Computed values

Task: estimate the r²SCAN+rVV10 result for tricarbonyl(trimethylenemethane)ruthenium adsorbed on a full inhibitor layer of 1-hexyne (bound by BuCCH → C6H9* + ½ H2; 5.6 per nm²) on bare TiN(100) (1.78 nm² cell) (remark: its electronic state is in doubt).
Answer: shortest distance from the molecule's O to an inhibitor's H 2.57 Å, height of the precursor's Ru above the undisturbed layer's top heavy atom 3.3 Å and net Bader charge of the adsorbed molecule -0.01 e

Task: estimate the r²SCAN+rVV10 result for tricarbonyl(2,3-dimethylbutadiene)ruthenium adsorbed on a full inhibitor layer of butanethiol (bound by BuSH → C4H9S* + ½ H2; 6.1 per nm²) on bare Cu(111) surface (in-plane cell area 1.48 nm²).
Answer: shortest distance from the molecule's O to an inhibitor's H 2.55 Å, height of the precursor's Ru above the undisturbed layer's top heavy atom 4.3 Å and net Bader charge of the adsorbed molecule -0.01 e